Simulation summary

Compound & Space group & Case & Theory & Remark & Formation energy [eV per atom] \\
\hline
ZnSn$_{2}$CdO$_{4}$ & I4mm & - & PBE+D3 & - & -1.05 \\
Si$_{2}$C$_{3}$ & R$\bar{3}$m & - & rVV10 & - & 0.50 \\
barium tin oxide & R32 & - & MACE-MPA-0 (machine-learned potential) & - & -2.11 \\
Al$_{5}$InN$_{5}$Sb & P3m1 & - & DFT-LDA & doubtful: it includes the strain energy of another functional's geometry & -1.09 \\
ordered W$_{0.25}$Mo$_{0.75}$N & P3m1 & P3m1 configuration, 12% heteroatomic pairs & DFT-LDA & - & -0.76 \\
CuAgLiSe$_{2}$ & C2/m & - & DFT-LDA & doubtful: it includes the strain energy of another functional's geometry & -0.19 \\
Rh$_{3}$Se$_{8}$ & R$\bar{3}$ & - & MACE-MPA-0 (machine-learned potential) & - & -0.40 \\
copper chromium diselenide & R$\bar{3}$m & - & PET-OMat-S (machine-learned potential) & - & -0.24 \\
ordered In$_{0.8}$Al$_{0.2}$N & R3m & - & PET-OMAD-S (machine-learned potential) & - & -0.23 \\
ZrHfSiGe & Pmm2 & - & PET-OMat-S (machine-learned potential) & - & -0.52 \\
NiTiGe$_{2}$Si$_{2}$ & C2 & - & DFT (PBE) & doubtful: it includes the strain energy of another functional's geometry & -0.09 \\
InGaTe2 & I222 & - & DFT (PBE) & - & -0.25 \\
CoCu4 & P-1 & - & revPBE & doubtful: it includes the strain energy of another functional's geometry & 0.18 \\
Nb$_{2}$SnPbO$_{6}$ & P4/mmm & - & PW91 & doubtful: it includes the strain energy of another functional's geometry & -1.99 \\
ZrIr3B2 & P6/mmm & - & SevenNet-l3i5 (machine-learned potential) & - & -0.56 \\
ordered Zr$_{0.25}$Hf$_{0.75}$Si & Pc & - & DFT-LDA & doubtful: it includes the strain energy of another functional's geometry & -0.93 \\